[optB88-vdW//rev-vdW-DF2] F-precovered Ir(211) (12.8 F per nm²) with adsorbed NH3, 1.09 nm² surface supercell (remark: the same calculation in rev-vdW-DF2 missed its lab check on clean surfaces; the layer rearranges into a higher form than its reference, and a lower one may exist): E_ads (negative if bound) = -2.19 eV, change in adsorbate binding energy from the clean surface (positive = weakened, negative = strengthened) = -0.76 eV
[rev-vdW-DF2] Ru(tmm)(CO)3 adsorbed on Ru(0001) precovered with 7.5 CO per nm², 1.59 nm² cell, tmm: trimethylenemethane (remark: this method missed its lab check on clean surfaces): E_ads (negative if bound) = -2.71 eV
[ωB97M-V//r2SCAN+rVV10] Si2H6 on GaN(0001) terminated by a 3:1 mix of OH and H2O on the top Ga atoms, adsorbed as the whole molecule, 0.95 per square nanometre (remark: not checked against measurements; the slab has an unscreened polarization field; the surface is metastable, as it has a lower form): adsorption energy E_ads (negative = exothermic) = -0.35 eV
[rev-vdW-DF2] RuCl4 on Al/Ru-terminated RuAl(110) (remark: this method missed its lab check): E_ads (negative if bound) = -5.91 eV, E_f [reference phases: Ru(s), HCl(g), H2(g)] = -3.99 eV